Task: estimate the RPBE result for Mn4O8Rb(10-1) surface (C2/m) (remark: on (10−1), next to Mn).
Answer: RPBE energy of O2 fragments coadsorbed on neighboring sites -0.75 eV

Q: What does RPBE give for CsCl-type CuSc(110) surface (remark: on (110), next to Cu and Sc)?
A: The RPBE energy of O2 fragments coadsorbed on neighboring sites is -9.11 eV.